Computed values

m-HfO2, Co_i defect, charge +1, spin 1, about Ci symmetry, nucleus: O with 4 Hf at 2.16 to 2.26 Å, 3.1 Å from the atom with the most spin, mean of 2 alike by PBEsol on HSE06 geometries → isotropic ¹⁷O hyperfine constant A_iso 0.63 MHz, anisotropic part b of the ¹⁷O hyperfine interaction (A∥ = a_iso + 2b) -0.29 MHz, ¹⁷O nuclear quadrupole coupling e²Qq/h -0.50 MHz, ∫(ρ↑ − ρ↓) dV over the atom's Voronoi cell -0.003 electrons
monoclinic Ga2O3, O_i-Al_Ga, charge +1, spin 1/2, on the Ga site with 6 O at a mean 2.00 Å, about C1 symmetry, nucleus: O with 1 O at 1.31 Å and 1 Al at 1.91 Å, part of the defect and with the most spin by r2SCAN on HSE06 geometries (remark: in a test radical the isotropic part was over 25% off the all-electron value) → isotropic ¹⁷O hyperfine constant A_iso -70.7 MHz, anisotropic part b of the ¹⁷O hyperfine interaction (A∥ = a_iso + 2b) -88.0 MHz
α-quartz SiO2 (space group P3_221, no. 154), C_O-B_Si, charge 0, spin 1/2, about C1 symmetry, nucleus: O with 1 B at 1.36 Å and 1 Si at 1.62 Å, 2.55 Å from the atom with the most spin by PBEsol on HSE06 geometries → isotropic ¹⁷O hyperfine constant A_iso -7.57 MHz, anisotropic part b of the ¹⁷O hyperfine interaction (A∥ = a_iso + 2b) -3.79 MHz, ¹⁷O nuclear quadrupole coupling e²Qq/h -4.97 MHz, ∫(ρ↑ − ρ↓) dV over the atom's Voronoi cell 0.022 electrons
monoclinic ZrO2 (space group P21/c), As on O's site, charge 0, spin 1/2, on the O site with 3 Zr at a mean 2.09 Å, about C1 symmetry, nucleus: O with 3 Zr at 2.08 to 2.23 Å, 2.6 Å from the atom with the most spin by r2SCAN on HSE06 geometries (remark: this charge is never the stable one; in a test radical the isotropic part was over 25% off the all-electron value) → isotropic ¹⁷O hyperfine constant A_iso -19.6 MHz, anisotropic part b of the ¹⁷O hyperfine interaction (A∥ = a_iso + 2b) -7.38 MHz
HfZrO4 (space group Pc), interstitial O, polar orthorhombic phase, Hf and Zr in alternate (001) planes, charge +1, spin 1/2, about C1 symmetry, nucleus: O with 1 O at 1.31 Å, 2 Zr at 2.15 to 2.22 Å and 1 Hf at 2.86 Å, part of the defect, 1.31 Å from the atom with the most spin by r2SCAN on HSE06 geometries (remark: this charge is never the stable one; in a test radical the isotropic part was over 25% off the all-electron value) → isotropic ¹⁷O hyperfine constant A_iso -42.0 MHz, anisotropic part b of the ¹⁷O hyperfine interaction (A∥ = a_iso + 2b) -59.2 MHz
anatase TiO2 (space group I41/amd), Al on Ti's site next to a vacancy of O, charge +2, spin 1/2, about C1 symmetry, nucleus: O with 3 Ti at 1.93 to 2.00 Å, 2.71 Å from the atom with the most spin by DD-PBE0 on HSE06 geometries (remark: the defect's images may have set the spin's place) → isotropic ¹⁷O hyperfine constant A_iso -7.89 MHz, anisotropic part b of the ¹⁷O hyperfine interaction (A∥ = a_iso + 2b) -7.31 MHz, ¹⁷O nuclear quadrupole coupling e²Qq/h -1.09 MHz, ∫(ρ↑ − ρ↓) dV over the atom's Voronoi cell 0.042 electrons
InGaZnO4 (space group P2/m, no. 10), P_O defect, Ga and Zn ordered in rows, charge +2, spin 1/2, on the O site with 2 Ga and 2 Zn at a mean 2.03 Å, about C1 symmetry, nucleus: O with 1 P at 1.61 Å and 1 In at 2.20 Å, 1.61 Å from the atom with the most spin by hybrid DFT (HSE06) (remark: this charge is never the stable one) → isotropic ¹⁷O hyperfine constant A_iso -22.4 MHz, anisotropic part b of the ¹⁷O hyperfine interaction (A∥ = a_iso + 2b) -19.4 MHz, ∫(ρ↑ − ρ↓) dV over the atom's Voronoi cell 0.110 electrons, s-orbital spin population in the atom's PAW sphere 0.003 electrons, p contribution to the site's PAW-sphere spin magnetisation 0.092 electrons
Si2N2O (space group Cmc2_1, no. 36), V_Si defect, charge -1, spin 1/2, about C1 symmetry, nucleus: O with 2 Si at 1.62 to 1.63 Å, 2.64 Å from the atom with the most spin by hybrid DFT (HSE06) (remark: this charge is never the stable one) → isotropic ¹⁷O hyperfine constant A_iso -6.48 MHz, anisotropic part b of the ¹⁷O hyperfine interaction (A∥ = a_iso + 2b) -6.46 MHz, ¹⁷O nuclear quadrupole coupling e²Qq/h -5.23 MHz, quadrupole asymmetry parameter 0.25, ∫(ρ↑ − ρ↓) dV over the atom's Voronoi cell 0.034 electrons, s-orbital spin population in the atom's PAW sphere 0.001 electrons
rutile SnO2 (space group P42/mnm), Mg on Sn's site, charge +1, spin 3/2, about Cs symmetry, nucleus: O with 2 Sn at 2.16 to 2.18 Å and 1 Mg at 2.22 Å, with the most spin, mean of 3 alike by r2SCAN on HSE06 geometries (remark: a lower, rearranged state exists; the ground state is unsure; in a test radical the isotropic part was over 25% off the all-electron value) → isotropic ¹⁷O hyperfine constant A_iso -32.4 MHz, anisotropic part b of the ¹⁷O hyperfine interaction (A∥ = a_iso + 2b) -39.8 MHz
α-Al2O3 (space group R-3c), vacancy of O next to a vacancy of O, charge -1, spin 1/2, about Ci symmetry, nucleus: O with 4 Al at 1.84 to 1.97 Å, 3.04 Å from the atom with the most spin, mean of 2 alike by r2SCAN on HSE06 geometries (remark: in a test radical the isotropic part was over 25% off the all-electron value) → isotropic ¹⁷O hyperfine constant A_iso -21.1 MHz, anisotropic part b of the ¹⁷O hyperfine interaction (A∥ = a_iso + 2b) -1.73 MHz
ZnO, C_O defect, charge -1, spin 1/2, about C1 symmetry, nucleus: O with 4 Zn at 1.95 to 2.03 Å, 3.22 Å from the atom with the most spin by hybrid DFT (HSE06) → isotropic ¹⁷O hyperfine constant A_iso -16.1 MHz, anisotropic part b of the ¹⁷O hyperfine interaction (A∥ = a_iso + 2b) -4.32 MHz, ¹⁷O nuclear quadrupole coupling e²Qq/h 0.54 MHz, quadrupole asymmetry parameter 0.66, ∫(ρ↑ − ρ↓) dV over the atom's Voronoi cell 0.025 electrons, s-orbital spin population in the atom's PAW sphere 0.002 electrons
hafnon (HfSiO4), Ge_Hf defect, charge -1, spin 1/2, about C2v symmetry, nucleus: O with 1 Si at 1.62 Å, 1 Ge at 2.17 Å and 1 Hf at 2.18 Å, 2.17 Å from the atom with the most spin, mean of 2 alike by PBEsol on HSE06 geometries (remark: this charge is never the stable one) → isotropic ¹⁷O hyperfine constant A_iso -83.2 MHz, anisotropic part b of the ¹⁷O hyperfine interaction (A∥ = a_iso + 2b) -12.3 MHz, ¹⁷O nuclear quadrupole coupling e²Qq/h 3.36 MHz, ∫(ρ↑ − ρ↓) dV over the atom's Voronoi cell 0.084 electrons